Simulation summary

Q: What does r2SCAN+rVV10 give for the band of the Si-O stretch of OH bonded to Si and Y (one mode per cell) at the reacting site before the step Y-O-H* + HfCl4 → Y-O-HfCl3* + HCl (earlier: YCp3 binds at O-H and loses Cp as CpH, then H2O replaces the grafted group's Cp with OH, releasing CpH (twice)) on α-cristobalite SiO2(101) surface with 4.9 single silanol groups per nm² (1.6 nm² surface cell) (remark: not checked against measurements; one OH had gained or lost an atom beforehand, which the equation doesn't show; noisy force constants)?
A: The infrared intensity (per cell, field normal to the surface) is 47 km/mol.

Task: estimate the r2SCAN+rVV10 result for the band of the N-H stretch of weakly hydrogen-bonded NH bonded to two Si (2 modes per cell) at the reacting site before the step Ru(dmbd)(CO)3 → Ru(dmbd)(CO)2* + CO (dmbd = 2,3-dimethylbutadiene) on β-Si3N4(0001) with 6.0 NH2 and 6.0 NH per nm² (1.5 nm² cell) (remark: not checked against measurements).
Answer: infrared intensity (per cell, field normal to the surface) 22 km/mol